Simulation summary

uncovered (110) face of molybdenum, C atom (bonded to H, 2 C and Ru, and to Mo of the surface; C-C 1.42 to 1.51 Å, C-Ru 2.23 Å, C-surface Mo 2.19 Å) of intact adsorbed (benzene)(1,3-cyclohexadiene)ruthenium, surface concentration Γ = 0.89 nm⁻² by PBEsol ΔSCF on r²SCAN+rVV10 geometries (remark: its lab check passed, but had no case like this; partly dissociated, with a bond stretched by over 18%) => EB(C 1s) (EF = 0, calibrated to one experimental line) 284.95 eV
ZnI⁻ formation by electron attachment to gas-phase ZnHI with loss of a neutral hydrogen atom by ωB97M-V//ωB97X-D3(BJ) (remark: not checked against measurements) => thermochemical threshold Eth(0 K) 0.95 eV
GeFBr⁻ formation by electron attachment to gas-phase GeFBr2 with loss of a neutral bromine atom by ωB97M-V//ωB97X-D3(BJ) (remark: not checked against measurements) => thermochemical threshold Eth(0 K) -0.02 eV
borophosphosilicate glass with three B and two P to 14 Si (modelled as Si28B6P4O75), reaction P-O + H2 → P-H + H-O of one molecule with one P-O bond, at one 1.56 Å bond picked as typical, with the attacked P bonded to 4 O, and the leaving O to 1 P and 1 Si at an angle of 147° to the bond by r²SCAN on r²SCAN+rVV10 geometries (remark: not checked against measurements; the glass is a bond-switching model) => pre-reactive complex energy relative to the separated reactants (free molecule and empty glass) -0.03 eV